With HSE06, we obtain for Li on Ga's site next to Zr on Ga's site in β-Ga2O3 in C2/m (charge 0, spin 1/2, on the Ga site with 4 O at a mean 1.84 Å and the Ga site with 6 O at a mean 2.00 Å, about C1 symmetry, nucleus: Ga with 4 O at 1.81 to 1.89 Å, 1.89 Å from the atom with the most spin) (remark: the isotropic part lacks core polarization) an isotropic ⁶⁹Ga hyperfine coupling a of -81.3 MHz and an axial ⁶⁹Ga hyperfine coupling b (A∥ = a + 2b) of 1.37 MHz.

Calculations on Ti on Hf's site next to a vacancy of O in HfO2 in Pca21 (charge -1, spin 1/2, on the O site with 4 Hf at a mean 2.18 Å, about C1 symmetry, nucleus: O with 1 Ti at 1.99 Å and 2 Hf at 2.06 to 2.10 Å, 1.99 Å from the atom with the most spin) with HSE06 (remark: the electron may be partly the host's own) yield a net p spin on the atom (in its PAW sphere) of -0.011 electrons.

With ωB97M-V/SMD//B3LYP-D4, we obtain for the aqueous oxidation of the Si-Si bond of SiF-Si at a corner of a ten-atom cage cut from silicon and capped with H, as on a (111) face (a cluster model of silicon) by H2O2 with F⁻ (3 further explicit waters, etchant at 1 mol/L, its parts already together, multistep oxidation) (remark: this method missed its lab check) a Gibbs energy barrier at 25 °C (largest rise from the reactants or any minimum reached first) of 72.3 kJ/mol and a log10 of the Eyring rate per bond in s⁻¹ (25 °C, 1 mol/L of preassociated etchant) of 0.1.

Calculations on a shorted FeCAP made of (001)-oriented Pca21 Hf0.5Zr0.5O2 and (111)-oriented, nitrogen-terminated TiN electrodes (8 cation planes thick, ordered alloy, rock-salt TiN strained to fit the film, abrupt single-domain model, polarization counted from cubic fluorite, with 1/2 O added for each outermost cation at its top interface) with LDA on r2SCAN+rVV10 geometries (remark: not checked against measurements; an electrode reconstructed; such voltages were far off in lab checks, mostly with the wrong sign) yield a built-in voltage (top electron barrier minus bottom, at zero displacement field) of -0.34 V.